Computed values

[PBEsol] TcSr₂O₄(001) surface (I4/mmm), 6.4 Å thick: density of states within about 0.2 eV of the Fermi level = 0.362 states/eV per atom
[HSE06] RuCo4Ni3 (Pmm2): density of states within about 0.2 eV of the Fermi level = 0.379 states/eV per atom, spin polarisation near the Fermi level = -21.80 %, largest spin moment on one atom = 2.128 μB
[r²SCAN+rVV10] V4Fe5Al (P4/mmm), (110) surface, 8.0 Å film (remark: doubtful): density of states within about 0.2 eV of the Fermi level = 0.866 states/eV per atom, spin polarisation near the Fermi level = -15.32 %, largest spin moment on one atom = 2.645 μB
[r²SCAN] ZnNi₈Ir₂(001) surface (C2/m), 10.9 Å thick: density of states within about 0.2 eV of the Fermi level = 0.848 states/eV per atom, spin polarisation near the Fermi level = -55.29 %, largest spin moment on one atom = 1.066 μB
[PBEsol] CaHgSn (P63mc), (11-20) surface, 9.6 Å film: density of states within about 0.2 eV of the Fermi level = 0.214 states/eV per atom
[HSE06] Ir₃Nb₂Mg(110) surface (P4/mmm), 6.2 Å thick: density of states within about 0.2 eV of the Fermi level = 0.507 states/eV per atom
[HSE06] AlGa₂CuSr(100) surface (I4̄m2), 8.4 Å thick: density of states within about 0.2 eV of the Fermi level = 0.406 states/eV per atom
[TM] RhPdNiAl (F-43m): density of states within about 0.2 eV of the Fermi level = 1.053 states/eV per atom, mean Fermi velocity = 1.732 10⁵ m/s, spin polarisation near the Fermi level = -75.44 %, largest spin moment on one atom = 0.713 μB